Fe4B (iron boride) (Pm-3m, #221), double counting: fixed, bands: r2scan, kelvin: 600, wavelength: 5000 / r2SCAN+DMFT at 600 K with a fixed double counting / theoretical paramagnetic-state gap in the dynamical mean-field theory calculation of optical properties: 0.0 eV / DMFT reflectance at 5000 nm: 83 % / optical absorption coefficient α at λ = 5000 nm (DMFT): 27.1 per μm / DMFT optical conductivity integrated up to 0.5 eV, normalized to the band-structure value: 50 % / solar-weighted absorptance of a smooth, flat surface from dynamical mean-field theory: 38.1 % / light transmittance τ_v (metal film, thickness 10 nm, DMFT): 24 %
BiFeO4 (bismuth iron oxide) (I41md, #109), double counting: following, bands: pbesol, kelvin: 600, wavelength: 633 / PBEsol+DMFT at 600 K with a U on the anions (remark: as a metal, which may be false) / theoretical paramagnetic-state gap in the dynamical mean-field theory calculation of optical properties: 0.0 eV / DMFT reflectance at 633 nm: 15 % / optical absorption coefficient α at λ = 633 nm (DMFT): 4.0 per μm / DMFT optical conductivity integrated up to 0.5 eV, normalized to the band-structure value: 17 % / DMFT-calculated solar-weighted absorptance of the optically smooth metal: 85 % / light transmittance τ_v (metal film, thickness 10 nm, DMFT): 84 %
CuAu-type NiPt, double counting: fixed, kelvin: 600, wavelength: 300 / r2SCAN+DMFT at 600 K with a fixed double counting / theoretical paramagnetic-state gap in the dynamical mean-field theory calculation of optical properties: 0.0 eV / DMFT reflectance at 300 nm: 53 % / optical absorption coefficient α at λ = 300 nm (DMFT): 105.3 per μm / DMFT optical conductivity integrated up to 0.5 eV, normalized to the band-structure value: 81 % / DMFT-calculated solar-weighted absorptance of the optically smooth metal: 25 % / light transmittance τ_v (metal film, thickness 10 nm, DMFT): 20 %; vs observed: Pt0.5Ni0.5 (alloy, disordered fcc, Fm-3m): band gap 0 eV (a metal, no gap)
murdochite-type Ni6MnO8 (Fm-3m), u: 5.0, double counting: following, bands: r2scan, kelvin: 600, wavelength: 633 / r2SCAN+DMFT at 600 K with U = 5 eV and no U on the anions / theoretical paramagnetic-state gap in the dynamical mean-field theory calculation of optical properties: 1.7 eV / DMFT reflectance at 633 nm: 24 % / optical absorption coefficient α at λ = 633 nm (DMFT): 4.9 per μm / DMFT absorption onset (α = 5 μm⁻¹) in the insulating state: 2.0 eV / DMFT solar absorptance of an insulating film 200 nm thick: 40 %
intermetallic Mn7Fe (Im-3m, #229), double counting: fixed, bands: r2scan, kelvin: 600, wavelength: 5000 / r2SCAN+DMFT at 600 K with a fixed double counting / theoretical paramagnetic-state gap in the dynamical mean-field theory calculation of optical properties: 0.0 eV / DMFT reflectance at 5000 nm: 85 % / optical absorption coefficient α at λ = 5000 nm (DMFT): 30.7 per μm / DMFT optical conductivity integrated up to 0.5 eV, normalized to the band-structure value: 47 % / solar-weighted absorptance of a smooth, flat surface from dynamical mean-field theory: 33.1 % / light transmittance τ_v (metal film, thickness 10 nm, DMFT): 19 %
intermetallic Ti2Mn (Fd-3m, #227), double counting: fixed, bands: r2scan, kelvin: 600, wavelength: 5000 / r2SCAN+DMFT at 600 K with a fixed double counting / theoretical paramagnetic-state gap in the dynamical mean-field theory calculation of optical properties: 0.0 eV / DMFT reflectance at 5000 nm: 78 % / optical absorption coefficient α at λ = 5000 nm (DMFT): 20.0 per μm / DMFT optical conductivity integrated up to 0.5 eV, normalized to the band-structure value: 101 % / solar-weighted absorptance of a smooth, flat surface from dynamical mean-field theory: 36.8 % / light transmittance τ_v (metal film, thickness 10 nm, DMFT): 19 %
MnCu3 (Pm-3m) / r2SCAN+DMFT at 600 K with a fixed double counting / theoretical paramagnetic-state gap in the dynamical mean-field theory calculation of optical properties: 0.0 eV / DMFT optical conductivity integrated up to 0.5 eV, normalized to the band-structure value: 122 % / DMFT reflectance at 5000 nm: 86 % / solar-weighted absorptance of a smooth, flat surface from dynamical mean-field theory: 31.2 %
Heusler Co2MnSi (Fm-3m), double counting: fixed, bands: r2scan, kelvin: 600, wavelength: 5000 / r2SCAN+DMFT at 600 K with a fixed double counting / theoretical paramagnetic-state gap in the dynamical mean-field theory calculation of optical properties: 0.0 eV / DMFT reflectance at 5000 nm: 79 % / optical absorption coefficient α at λ = 5000 nm (DMFT): 21.1 per μm / DMFT optical conductivity integrated up to 0.5 eV, normalized to the band-structure value: 39 % / solar-weighted absorptance of a smooth, flat surface from dynamical mean-field theory: 42.8 % / light transmittance τ_v (metal film, thickness 10 nm, DMFT): 18 %; vs observed: Co2MnSi (full-Heusler, Fm-3m): band gap 0 eV (metallic, no gap)
B2 FeCo (Pm-3m, #221), j: 0.3, double counting: fixed, bands: r2scan, kelvin: 600, wavelength: 5000 / r2SCAN+DMFT at 600 K with J = 0.3 eV and a fixed double counting / theoretical paramagnetic-state gap in the dynamical mean-field theory calculation of optical properties: 0.0 eV / DMFT reflectance at 5000 nm: 93 % / optical absorption coefficient α at λ = 5000 nm (DMFT): 51.7 per μm / DMFT optical conductivity integrated up to 0.5 eV, normalized to the band-structure value: 81 % / DMFT-calculated solar-weighted absorptance of the optically smooth metal: 26 % / light transmittance τ_v (metal film, thickness 10 nm, DMFT): 17 %; vs observed: FeCo (phase not stated): band gap 0 eV (metallic, no gap)
half-Heusler MgNiSb, double counting: fixed, kelvin: 600, wavelength: 555 / r2SCAN+DMFT at 600 K with no U on the anions and a fixed double counting / theoretical paramagnetic-state gap in the dynamical mean-field theory calculation of optical properties: 0.0 eV / light transmittance τ_v (metal film, thickness 10 nm, DMFT): 64 %
ScTi4N6 (scandium titanium nitride) (C2/m, #12), double counting: following, bands: r2scan, kelvin: 600, wavelength: 5000 / r2SCAN+DMFT at 600 K with no U on the anions / theoretical paramagnetic-state gap in the dynamical mean-field theory calculation of optical properties: 0.0 eV / DMFT reflectance at 5000 nm: 92 % / optical absorption coefficient α at λ = 5000 nm (DMFT): 32.9 per μm / DMFT optical conductivity integrated up to 0.5 eV, normalized to the band-structure value: 93 % / solar-weighted absorptance of a smooth, flat surface from dynamical mean-field theory: 64.7 % / light transmittance τ_v (metal film, thickness 10 nm, DMFT): 47 %
L21 Co2MnAl, double counting: fixed, bands: r2scan, kelvin: 600, wavelength: 5000 / r2SCAN+DMFT at 600 K with a fixed double counting / theoretical paramagnetic-state gap in the dynamical mean-field theory calculation of optical properties: 0.0 eV / DMFT reflectance at 5000 nm: 79 % / optical absorption coefficient α at λ = 5000 nm (DMFT): 20.7 per μm / DMFT optical conductivity integrated up to 0.5 eV, normalized to the band-structure value: 41 % / solar-weighted absorptance of a smooth, flat surface from dynamical mean-field theory: 39 % / light transmittance τ_v (metal film, thickness 10 nm, DMFT): 18 %
barium manganate(V) (R-3m, #166), u: 11.0, double counting: following, bands: pbesol, kelvin: 600, wavelength: 633 / PBEsol+DMFT at 600 K with U = 11 eV and no U on the anions / theoretical paramagnetic-state gap in the dynamical mean-field theory calculation of optical properties: 0.9 eV / DMFT reflectance at 633 nm: 14 % / optical absorption coefficient α at λ = 633 nm (DMFT): 3.3 per μm / DMFT absorption onset (α = 5 μm⁻¹) in the insulating state: 1.3 eV / DMFT solar absorptance of an insulating film 200 nm thick: 37 %
Ti5CuSb3 (titanium copper antimonide) (P63/mcm, #193), double counting: fixed, kelvin: 600, wavelength: 633 / r2SCAN+DMFT at 600 K with no U on the anions and a fixed double counting / theoretical paramagnetic-state gap in the dynamical mean-field theory calculation of optical properties: 0.0 eV / DMFT reflectance at 633 nm: 49 % / optical absorption coefficient α at λ = 633 nm (DMFT): 54.6 per μm / DMFT optical conductivity integrated up to 0.5 eV, normalized to the band-structure value: 97 % / DMFT-calculated solar-weighted absorptance of the optically smooth metal: 48 % / light transmittance τ_v (metal film, thickness 10 nm, DMFT): 32 %
InIrO4 (indium iridium oxide) (P2/c, #13), double counting: following, bands: r2scan, kelvin: 600, wavelength: 633 / r2SCAN+DMFT at 600 K with no U on the anions / theoretical paramagnetic-state gap in the dynamical mean-field theory calculation of optical properties: 0.0 eV / DMFT reflectance at 633 nm: 24 % / optical absorption coefficient α at λ = 633 nm (DMFT): 22.9 per μm / DMFT optical conductivity integrated up to 0.5 eV, normalized to the band-structure value: 94 % / DMFT-calculated solar-weighted absorptance of the optically smooth metal: 67 % / DMFT luminous transmittance of a 10 nm thick film: 64.9 %
FeCo3Ge (iron cobalt germanide) (Cmcm, #63), j: 0.6, double counting: fixed, bands: r2scan, kelvin: 600, wavelength: 5000 / r2SCAN+DMFT at 600 K with J = 0.6 eV and a fixed double counting / theoretical paramagnetic-state gap in the dynamical mean-field theory calculation of optical properties: 0.0 eV / DMFT reflectance at 5000 nm: 84 % / optical absorption coefficient α at λ = 5000 nm (DMFT): 28.4 per μm / DMFT optical conductivity integrated up to 0.5 eV, normalized to the band-structure value: 67 % / DMFT-calculated solar-weighted absorptance of the optically smooth metal: 38.5 % / light transmittance τ_v (metal film, thickness 10 nm, DMFT): 25 %